Sc4PtIn3 (space group P4/mmm), (110) surface, 4.6 Å film | DFT (r2SCAN) (remark: doubtful) | average DOS within approximately ±0.2 eV of the Fermi level 0.699 states/eV per atom
trigonal SrYZn₂Ga₂ (space group P-3m1) | hybrid DFT (HSE06) | average DOS within approximately ±0.2 eV of the Fermi level 0.324 states/eV per atom
tetragonal LaPd₂Al₂ (space group P4/nmm), neutral point defect Pd_Al (4-fold site), 30-atom cell, μ_i = μ_i(pure element) | DFT-PBEsol | ΔE_f 0.59 eV
monoclinic Ca₃Zn₂Si₄ (space group C2/m), (110) surface, 7.7-Å-thick slab | DFT (r2SCAN) | WF 3.53 eV